Simulation summary

compound & symmetry & system & method & remark & result \\
\hline
SiIn & I-4m2 & - & r2SCAN meta-GGA & - & E$_{form}$ 0.45 eV atom⁻¹ \\
SrZrTi$_2$O$_7$ & C2 & - & MACE-MPA-0+D3(BJ) (machine-learned potential) & - & compression modulus 97 GPa \\
RbLaSe$_2$ & R-3m & - & M11 & - & calculated electronic band gap 7.45 eV \\
SnAu$_2$H$_8$ & P-1 & +1.6% uniaxial strain along [100] & DFT-LDA & doubtful: the average over energy may be far from the value at the Fermi level itself, and can even change the other way & D(E) averaged from about 0.4 eV below to about 0.4 eV above E$_F$ 0.052 states/eV per atom \\